Simulation summary

When a (111) slab of Co15Ir8B6 [Fm-3m] is calculated with RPBE, the RPBE ΔE_ads(*N) is -0.41 eV, the RPBE ΔE_ads(*O) is -0.19 eV and the difference in energy of adsorption (N minus O) at the GGA-RPBE level is -0.22 eV. When a 10-µm-thick 3C-SiC drift layer with a doping concentration of 1 × 10¹⁶ cm⁻³ is calculated with Band-to-band tunnelling model with HSE06 gap and PBE momentum matrix elements (remark: an upper limit), the base-10 logarithm of the tunnel current density at breakdown is -20 A/cm².